[LDA] MnTe2 (space group P-3m1), sheet, 3 layers: energy of cleavage = 0.34 J/m^2
[rev-vdW-DF2] stibnite Sb2S3 (space group Pnma), sheet, 2 ML: energy of cleavage = 0.51 J/m^2
[rVV10] GaNi3Te2 (space group P6_3/mmc), sheet, 4 ML: energy of cleavage = 0.57 J/m^2
[HSE06+D3] MoWSnS6 (space group Cm), sheet, 2 ML: energy of cleavage = 0.26 J/m^2
[r2SCAN+D3(BJ)-ATM] Sc2O2ClBr (space group Pmm2), sheet, 2 layers: energy of cleavage = 0.19 J/m^2
[r2SCAN+rVV10] Cu2SnCl6 (space group R-3), sheet, 1 layer: energy of cleavage = 0.26 J/m^2
[HSE06+D3] NiO2 (space group R-3m), sheet, 2 layers: energy of cleavage = 0.29 J/m^2
[HSE06+D3] TeSe2 (space group R-3m), sheet, 3 ML: energy of cleavage = 0.25 J/m^2
[r2SCAN+D3(BJ)-ATM+SOC] ScI3 (space group R-3), sheet, 3 ML: energy of cleavage = 0.18 J/m^2
[PET-MAD-S 1.6+D3(BJ) (machine-learned potential)] Ga2In2S3Se (space group Cm), sheet, 2 ML: energy of cleavage = 0.33 J/m^2
[r2SCAN+rVV10] Ge2Te3 (space group R-3m), sheet, 2 ML: energy of cleavage = 0.38 J/m^2
[r2SCAN+D3(BJ)] GeP (space group R-3m), sheet, 4 ML: energy of cleavage = 0.33 J/m^2
[MACE-MPA-0+D3(BJ) (machine-learned potential)] δ-GaSe, sheet, 1L nanosheet: energy of cleavage = 0.32 J/m^2
[PET-OMAD-S+D3(BJ) (machine-learned potential)] Bi5SbSe3Te6 (space group Cm), sheet, 2 ML: energy of cleavage = 0.67 J/m^2
[r2SCAN+D3(BJ)-ATM] CdCa2I6 (space group C2/m), sheet, 2 ML: energy of cleavage = 0.15 J/m^2
[HSE06+D3] Bi2Sb4S3Te6 (space group Cm), sheet, 2 layers: energy of cleavage = 0.24 J/m^2